Computed values

r2SCAN meta-GGA gives AuYO2 [P4mm] (on the lattice of AuInO2) a DOS near E_F (about ±0.2 eV) of 0.317 states/eV per atom and a Fermi-surface average of v_F of 2.250 10⁵ m/s.